In₂Na₂S₆Si [Cc, no. 9], Se replacing S (Se_S) (site 1 of 6), 1 out of 24 by HSE → theoretical largest Eg near the Fermi energy 3.475 eV, theoretical E_gap (HOMO-LUMO) 3.475 eV [experimental value: undoped In2Na2S6Si (monoclinic, Cc): band gap 3.27 eV]